Simulation summary

GaN(10-10), with one F on each top Ga and one H on each top N, after replacing 3.0 N per nm² by 3 F each (0.99 nm² cell) was studied in RPBE//r2SCAN+rVV10 (remark: a rebuilt layer, which a real surface needn't reach), where its vacuum-level shift ΔE_vac from the unmodified surface, with the slab-interior potential as reference equals 0.39 eV.